Relaxed structures from a DFT study of Sb on As's site at the As core of the 90° Shockley partial in GaAs (F-43m)

They can include metastable forms and reference structures, such as a clean host or a free molecule. Learned potentials proposed many of the starting structures, and made any amorphous part.

The defect in the dipole's cell (As287Ga288Sb), relaxed in r2SCAN:
576
Lattice="19.6274 -19.6999 0.0151 21.968 19.6999 -0.0305 0 0 16.0337" pbc="T T T"
As 20.432 -16.825 0.011
Ga 22.724 -15.996 0.011
As 15.684 -13.526 0.012
As 22.625 -13.539 0.008
Ga 18.006 -12.707 0.013
As 10.981 -10.244 0.023
As 17.971 -10.247 0.009
Ga 20.291 -9.433 0.006
As 20.323 -6.975 0.006
As 27.202 -6.99 -0.002
Ga 22.639 -6.153 0.003
Ga 29.507 -6.202 0.015
Ga 8.595 -6.112 0.018
Ga 15.705 -6.137 0.001
As 36.233 -3.797 -0.008
As 8.503 -3.657 0.017
As 22.759 -3.693 0.001
As 29.564 -3.741 0.009
Ga 3.81 -2.863 0.015
Ga 18.19 -2.868 0
Ga 25.077 -2.865 -0.007
As 18.531 -0.425 -0.001
Ga 1.108 0.417 0.023
As 35.454 2.831 0.011
As 21.141 2.87 -0.006
Ga 16.642 3.747 -0.002
Ga 23.471 3.708 -0.008
Ga 37.764 3.716 -0.007
As 30.598 6.122 0.035
As 16.712 6.182 0.004
As 23.582 6.163 -0.003
Ga 19.004 6.989 -0.003
Ga 25.911 6.979 0.002
Ga 32.939 6.968 0.002
As 12.134 9.406 -0.014
As 19.024 9.436 0.001
As 25.947 9.44 -0.002
Ga 14.433 10.19 0.029
Ga 21.32 10.265 -0.007
Ga 28.271 10.266 0.01
As 21.281 12.72 -0.01
As 28.246 12.73 -0.006
Ga 16.691 13.46 -0.008
Ga 23.583 13.545 -0.012
As 23.474 16 -0.021
Ga 18.855 16.796 -0.015
As 3.448 -0.414 0.078
Ga 7.908 0.397 0.058
Ga 30.58 3.64 0.094
As 14.412 12.627 0.075
Ga 31.879 -3.019 0.204
Ga 13.887 0.616 0.268
As 32.461 -0.631 0.768
Ga 11.643 0.607 1.301
As 34.755 -0.619 1.765
Ga 12.179 -6.046 1.944
As 12.241 -3.566 1.852
As 28.788 -0.472 1.946
Ga 24.309 0.428 1.937
As 10.97 2.929 1.894
Ga 8.705 7.008 1.944
As 16.988 -16.814 2.016
Ga 19.292 -15.982 2.018
As 19.174 -13.531 2.014
As 26.047 -13.507 1.988
Ga 14.474 -12.74 2.017
Ga 21.48 -12.713 2.01
As 14.468 -10.258 2.01
As 21.442 -10.259 2.007
As 28.307 -10.26 1.987
Ga 30.616 -9.512 1.999
Ga 9.817 -9.381 2.031
Ga 16.803 -9.431 2.015
Ga 23.743 -9.433 2.006
As 30.606 -7.083 2.005
As 16.841 -6.963 2.019
As 23.77 -6.98 2.004
As 9.828 -6.891 2.017
Ga 19.177 -6.152 2.012
Ga 26.075 -6.174 1.999
As 5.024 -3.666 2.027
As 19.303 -3.692 2.017
As 26.166 -3.717 1.996
Ga 35.116 -3.042 2.015
Ga 21.639 -2.858 2.002
Ga 28.47 -2.93 2.01
Ga 14.684 -2.809 1.978
As 21.96 -0.409 1.987
Ga 17.498 0.409 2.029
Ga 39.29 0.435 1.983
As 4.238 2.872 2
As 17.717 2.866 2.002
As 24.633 2.875 1.987
Ga 34.158 3.58 2.012
Ga 20.018 3.698 2.002
Ga 27.005 3.676 1.997
Ga 6.493 3.752 1.96
Ga 13.212 3.816 1.968
As 27.086 6.145 2.001
As 34.102 6.08 1.996
As 13.271 6.235 2
As 20.128 6.153 2.001
Ga 15.577 6.976 2.01
Ga 22.435 6.988 2.001
Ga 29.432 6.957 2.043
As 15.585 9.411 2.027
As 22.472 9.446 2
As 29.461 9.442 2.016
Ga 17.873 10.237 2.008
Ga 24.786 10.275 2.001
As 17.835 12.685 2.008
As 24.761 12.735 1.996
Ga 20.119 13.522 1.998
Ga 27.078 13.574 2.001
As 20.01 15.975 1.988
Ga 22.289 16.816 1.984
As 21.97 19.274 1.991
Ga 32.892 -6.307 2.113
Ga 7.345 -2.79 2.064
As 15.209 -0.4 2.059
Ga 4.649 0.424 2.066
As 31.707 2.779 2.137
As 32.859 -3.873 2.233
As 7.031 -0.337 2.203
Ga 31.03 0.404 2.461
As 11.754 -0.361 3.631
Ga 11.192 -2.749 3.913
As 38.089 -0.429 3.921
Ga 27.644 0.406 3.901
Ga 35.713 0.419 3.889
Ga 9.859 3.799 3.923
As 9.847 6.231 3.941
As 20.443 -16.823 4.021
Ga 22.735 -15.994 4.022
As 15.679 -13.539 4.016
As 22.621 -13.544 4.015
Ga 18.003 -12.716 4.015
Ga 24.912 -12.722 4.007
As 10.982 -10.256 4.027
As 17.973 -10.257 4.013
As 24.867 -10.276 4.007
Ga 27.162 -9.48 3.997
Ga 13.306 -9.383 4.006
Ga 20.293 -9.44 4.011
As 20.329 -6.983 4.01
As 27.159 -7.046 4.004
As 13.324 -6.895 3.983
Ga 29.467 -6.336 4.009
Ga 22.641 -6.153 4.006
Ga 15.681 -6.108 4.021
Ga 8.673 -5.996 4.028
As 29.46 -3.92 3.997
As 36.244 -3.774 4.037
As 22.76 -3.698 4.001
As 15.777 -3.642 4.03
As 8.699 -3.49 4.032
Ga 3.786 -2.876 4.021
Ga 25.073 -2.874 3.996
Ga 18.159 -2.849 4.017
As 3.447 -0.421 4.021
As 25.343 -0.42 3.971
Ga 1.133 0.423 4.001
Ga 14.052 0.394 4.045
Ga 20.861 0.422 4.022
As 28.147 2.831 4.023
As 14.285 2.867 3.955
As 21.152 2.872 4.002
As 35.421 2.86 3.998
As 7.574 2.997 3.989
Ga 16.581 3.678 4
Ga 23.483 3.706 3.994
Ga 37.758 3.703 3.981
As 16.684 6.131 4.011
As 23.594 6.168 4
Ga 12.137 7.013 4.002
Ga 18.981 6.959 4.005
Ga 25.923 6.994 4.001
Ga 32.94 6.951 4.009
As 12.13 9.441 4.008
As 19.013 9.411 4.007
As 25.968 9.463 4.001
Ga 14.44 10.188 4.036
Ga 21.309 10.25 4.005
Ga 28.298 10.312 4.01
As 21.274 12.705 4.002
As 28.305 12.794 4
Ga 16.692 13.476 4.021
Ga 23.574 13.533 3.998
As 23.458 15.987 3.99
Ga 18.857 16.818 3.984
As 18.517 -0.407 4.075
Ga 30.567 3.618 4.131
As 30.594 6.105 4.072
As 14.425 12.619 4.076
Ga 31.669 -3.046 4.235
Ga 8.07 0.608 4.289
As 31.149 -0.641 4.768
Ga 10.308 0.598 5.327
As 28.846 -0.622 5.762
As 34.787 -0.478 5.926
Ga 39.256 0.421 5.936
As 10.941 2.921 5.904
As 16.962 -16.823 6.019
Ga 19.275 -15.995 6.023
As 19.163 -13.539 6.023
As 26.045 -13.505 6.025
Ga 14.511 -12.698 6.019
Ga 21.471 -12.723 6.021
As 21.432 -10.267 6.018
As 28.309 -10.262 6.001
As 14.486 -10.231 6.006
Ga 30.611 -9.488 6.028
Ga 9.817 -9.386 6.029
Ga 16.818 -9.421 6.015
Ga 23.734 -9.444 6.009
As 30.604 -7.057 6.036
As 16.855 -6.963 6.01
As 23.755 -6.994 6.012
As 9.828 -6.896 6.029
Ga 19.189 -6.151 6.012
Ga 26.06 -6.204 6.01
Ga 12.175 -6.049 6.008
As 26.125 -3.757 6.009
As 5 -3.697 6.017
As 19.316 -3.697 6.008
As 12.228 -3.563 6.005
Ga 28.423 -3.027 5.982
Ga 21.651 -2.864 6.007
Ga 35.081 -2.943 6.018
Ga 7.306 -2.809 6.015
As 21.98 -0.417 6.014
Ga 24.295 0.44 5.991
As 4.235 2.877 6.015
As 17.695 2.862 6.011
As 24.617 2.885 6.005
Ga 13.232 3.709 5.969
Ga 20.011 3.687 6.003
Ga 26.972 3.703 5.999
Ga 34.236 3.695 6.037
Ga 6.5 3.755 6.019
As 20.123 6.146 6.009
As 13.258 6.158 5.989
As 27.075 6.165 6.012
As 34.156 6.158 6.011
Ga 8.71 6.999 5.962
Ga 15.556 6.95 6.014
Ga 22.433 6.977 6.004
Ga 29.416 6.988 6.042
As 15.578 9.391 6.033
As 22.469 9.435 6.007
As 29.455 9.462 6.02
Ga 17.87 10.216 6.011
Ga 24.783 10.26 6.006
As 17.842 12.663 6.012
As 24.751 12.718 6.001
Ga 20.119 13.528 6.003
Ga 27.066 13.55 5.999
As 20.009 15.986 5.992
Ga 22.291 16.827 5.993
As 21.979 19.286 5.97
Ga 32.9 -6.296 6.087
Ga 14.639 -2.78 6.056
As 6.751 -0.401 6.096
Ga 4.472 0.415 6.058
Ga 17.319 0.418 6.07
As 31.909 2.828 6.145
As 32.87 -3.861 6.163
As 14.927 -0.331 6.197
Ga 32.558 0.443 6.442
As 10.198 -0.388 7.636
Ga 10.815 -2.774 7.913
As 25.489 -0.419 7.932
Ga 27.876 0.42 7.89
Ga 35.927 0.389 7.892
Ga 9.873 3.768 7.925
As 20.432 -16.825 8.029
Ga 22.724 -15.996 8.028
As 15.681 -13.528 8.028
As 22.624 -13.539 8.024
Ga 18.004 -12.707 8.029
Ga 24.907 -12.681 8.016
As 10.982 -10.244 8.038
As 17.971 -10.248 8.025
As 24.878 -10.237 8.016
Ga 13.316 -9.41 8.014
Ga 20.291 -9.433 8.022
Ga 27.182 -9.441 8.004
As 20.325 -6.975 8.022
As 27.2 -6.992 8.015
As 13.355 -6.939 7.99
Ga 22.641 -6.152 8.018
Ga 29.504 -6.208 8.034
Ga 8.595 -6.112 8.035
Ga 15.705 -6.137 8.017
As 36.23 -3.795 8.004
As 8.503 -3.657 8.035
As 15.831 -3.683 8.011
As 22.763 -3.692 8.016
As 29.557 -3.749 8.025
Ga 3.81 -2.864 8.033
Ga 18.189 -2.868 8.016
Ga 25.081 -2.863 8.009
As 18.529 -0.425 8.015
As 38.225 -0.436 7.971
Ga 1.107 0.417 8.042
Ga 20.846 0.423 7.996
As 35.447 2.828 8.019
As 7.63 2.878 7.999
As 21.141 2.871 8.011
As 28.182 2.861 7.978
As 14.36 2.998 8.006
Ga 16.642 3.747 8.015
Ga 23.471 3.709 8.009
Ga 37.759 3.714 8.006
As 30.598 6.128 8.037
As 9.841 6.201 7.96
As 16.712 6.182 8.021
As 23.582 6.164 8.014
Ga 12.139 6.974 7.991
Ga 19.004 6.989 8.015
Ga 25.911 6.979 8.018
Ga 32.94 6.969 8.014
As 12.133 9.405 8.002
As 19.024 9.436 8.02
As 25.947 9.44 8.016
Ga 14.433 10.19 8.036
Ga 21.32 10.265 8.011
Ga 28.272 10.266 8.028
As 21.281 12.72 8.009
As 28.246 12.729 8.012
Ga 16.689 13.461 8.007
Ga 23.583 13.545 8.007
As 23.474 16 7.998
Ga 18.851 16.799 7.998
As 3.447 -0.414 8.097
Ga 7.909 0.397 8.075
Ga 30.579 3.65 8.079
As 14.41 12.626 8.072
Ga 31.866 -3.025 8.219
Ga 13.887 0.616 8.285
As 32.429 -0.632 8.707
Ga 11.644 0.607 9.319
As 34.709 -0.614 9.767
As 12.241 -3.566 9.868
Ga 24.309 0.429 9.941
As 10.97 2.929 9.911
As 16.982 -16.814 10.03
Ga 19.288 -15.984 10.034
As 19.171 -13.531 10.03
As 26.045 -13.509 10.005
Ga 14.475 -12.736 10.033
Ga 21.478 -12.714 10.026
As 14.469 -10.255 10.026
As 21.44 -10.259 10.023
As 28.304 -10.264 10.004
Ga 30.614 -9.516 10.016
Ga 9.817 -9.383 10.047
Ga 16.804 -9.429 10.031
Ga 23.742 -9.434 10.023
As 30.603 -7.089 10.023
As 16.841 -6.962 10.035
As 23.769 -6.981 10.021
As 9.829 -6.892 10.034
Ga 19.178 -6.152 10.028
Ga 26.073 -6.175 10.017
Ga 12.179 -6.047 9.96
As 5.024 -3.667 10.045
As 19.304 -3.692 10.032
As 26.168 -3.715 10.014
Ga 35.11 -3.034 10.024
Ga 21.639 -2.858 10.016
Ga 28.474 -2.93 10.027
Ga 14.684 -2.808 9.995
As 28.775 -0.464 9.953
As 21.96 -0.409 9.996
Ga 17.499 0.41 10.047
Ga 39.272 0.433 9.992
As 4.238 2.871 10.017
As 17.717 2.867 10.02
As 24.636 2.874 10.002
Ga 34.161 3.59 10.017
Ga 20.019 3.698 10.019
Ga 27.01 3.672 10.012
Ga 6.492 3.751 9.977
Ga 13.212 3.817 9.985
As 27.089 6.142 10.017
As 34.104 6.087 10.01
As 13.271 6.235 10.017
As 20.129 6.153 10.019
Ga 8.703 7.005 9.96
Ga 15.576 6.979 10.026
Ga 22.435 6.988 10.019
As 15.583 9.414 10.04
As 22.472 9.446 10.018
As 29.463 9.437 10.032
Ga 17.87 10.239 10.024
Ga 24.786 10.274 10.019
As 17.831 12.687 10.025
As 24.761 12.734 10.014
Ga 20.116 13.524 10.014
Ga 27.079 13.573 10.019
As 20.004 15.977 10.003
Ga 22.284 16.817 10
As 21.957 19.274 10.005
Ga 32.897 -6.334 10.115
Ga 7.345 -2.79 10.081
As 15.21 -0.399 10.076
Ga 4.649 0.423 10.083
As 31.706 2.823 10.123
Ga 29.436 6.949 10.058
As 32.871 -3.911 10.218
As 7.031 -0.338 10.22
Ga 31.022 0.465 10.356
As 11.755 -0.361 11.649
Ga 11.192 -2.749 11.93
As 38.074 -0.428 11.934
Ga 27.618 0.408 11.913
Ga 35.691 0.423 11.91
Ga 9.858 3.798 11.94
As 20.439 -16.824 12.036
Ga 22.732 -15.996 12.039
As 15.678 -13.538 12.033
As 22.618 -13.546 12.031
Ga 18.002 -12.716 12.032
Ga 24.909 -12.727 12.024
As 10.982 -10.255 12.044
As 17.973 -10.257 12.03
As 24.861 -10.281 12.024
Ga 27.156 -9.489 12.013
Ga 13.307 -9.382 12.022
Ga 20.292 -9.441 12.028
As 27.148 -7.057 12.021
As 20.327 -6.983 12.026
As 13.324 -6.894 12
Ga 29.454 -6.349 12.026
Ga 22.639 -6.155 12.022
Ga 15.682 -6.107 12.037
Ga 8.673 -5.997 12.045
As 29.448 -3.936 12.019
As 22.756 -3.699 12.017
As 15.778 -3.641 12.046
As 8.7 -3.491 12.048
Ga 3.784 -2.876 12.037
Ga 25.069 -2.876 12.012
Ga 18.16 -2.849 12.033
As 3.443 -0.422 12.035
As 25.324 -0.421 11.979
Ga 1.127 0.422 12.013
Ga 20.867 0.421 12.038
As 28.149 2.828 12.041
As 14.286 2.868 11.972
As 21.155 2.871 12.018
As 35.413 2.867 12.012
As 7.574 2.997 12.006
Ga 16.58 3.68 12.017
Ga 23.486 3.704 12.011
Ga 37.755 3.704 11.996
As 16.682 6.135 12.027
As 9.846 6.23 11.957
As 23.596 6.165 12.016
Ga 12.137 7.013 12.019
Ga 18.98 6.959 12.022
Ga 25.926 6.99 12.018
Ga 32.943 6.953 12.026
As 12.129 9.44 12.025
As 19.011 9.412 12.023
As 25.97 9.46 12.018
Ga 21.308 10.251 12.022
Ga 28.3 10.306 12.027
As 21.271 12.706 12.018
As 28.306 12.789 12.017
Ga 16.686 13.481 12.036
Ga 23.572 13.534 12.014
As 23.455 15.987 12.005
Ga 18.85 16.819 11.999
As 36.234 -3.765 12.052
As 18.52 -0.407 12.091
Ga 14.053 0.394 12.063
Ga 30.575 3.611 12.15
As 30.599 6.101 12.091
Ga 14.44 10.185 12.053
As 14.424 12.613 12.092
Ga 31.696 -3.156 12.225
Ga 8.07 0.607 12.306
Sb 31.194 -0.619 12.788
Ga 10.309 0.598 13.343
As 28.745 -0.624 13.815
Ga 39.253 0.421 13.948
As 10.941 2.921 13.922
As 16.959 -16.823 14.035
Ga 19.273 -15.996 14.039
As 19.161 -13.541 14.04
As 26.044 -13.506 14.042
Ga 14.518 -12.688 14.037
Ga 21.47 -12.725 14.037
As 21.43 -10.27 14.035
As 28.308 -10.264 14.018
As 14.49 -10.224 14.024
Ga 30.61 -9.488 14.046
Ga 9.818 -9.387 14.048
Ga 16.821 -9.418 14.033
Ga 23.731 -9.449 14.027
As 16.856 -6.96 14.027
As 23.748 -7 14.03
As 9.828 -6.897 14.046
Ga 19.189 -6.15 14.029
Ga 26.051 -6.213 14.027
Ga 12.176 -6.049 14.025
As 26.112 -3.769 14.026
As 4.999 -3.697 14.032
As 19.316 -3.696 14.024
As 12.228 -3.563 14.022
Ga 28.406 -3.038 14.005
Ga 21.65 -2.864 14.025
Ga 35.082 -2.939 14.043
Ga 7.306 -2.81 14.031
As 34.808 -0.466 13.976
As 21.981 -0.417 14.033
Ga 24.297 0.439 14.012
As 4.234 2.876 14.031
As 17.696 2.862 14.027
As 24.62 2.884 14.024
Ga 13.232 3.709 13.986
Ga 20.013 3.686 14.02
Ga 26.976 3.701 14.019
Ga 6.499 3.754 14.035
As 20.123 6.146 14.025
As 13.257 6.159 14.007
As 27.077 6.162 14.03
As 34.165 6.174 14.03
Ga 8.709 6.998 13.979
Ga 15.555 6.952 14.033
Ga 22.434 6.976 14.02
As 22.469 9.435 14.023
As 29.457 9.456 14.039
Ga 17.868 10.218 14.028
Ga 24.783 10.259 14.022
As 17.839 12.665 14.026
As 24.751 12.718 14.016
Ga 20.116 13.529 14.019
Ga 27.066 13.549 14.014
As 20.006 15.987 14.007
Ga 22.288 16.826 14.008
As 21.977 19.286 13.983
As 30.605 -7.058 14.053
Ga 32.909 -6.317 14.117
Ga 14.64 -2.78 14.073
As 6.75 -0.401 14.111
Ga 4.47 0.414 14.072
Ga 17.322 0.418 14.087
Ga 34.256 3.718 14.061
Ga 29.419 6.98 14.065
As 15.576 9.394 14.054
As 32.883 -3.889 14.191
As 14.93 -0.331 14.213
As 31.931 2.87 14.192
Ga 32.63 0.522 14.605
As 10.198 -0.388 15.653
Ga 10.814 -2.774 15.93
Ga 27.857 0.422 15.929
Ga 35.966 0.395 15.925
Ga 9.873 3.768 15.941
Ga 24.907 -12.68 16.033
As 24.879 -10.237 16.033
Ga 13.316 -9.41 16.033
Ga 27.184 -9.439 16.021
As 13.355 -6.939 16.008
As 15.831 -3.683 16.028
As 25.478 -0.42 15.965
As 38.252 -0.438 15.996
Ga 20.849 0.422 16.016
As 7.629 2.878 16.016
As 28.181 2.86 16.002
As 14.36 2.998 16.023
As 9.841 6.202 15.978
Ga 12.139 6.975 16.008
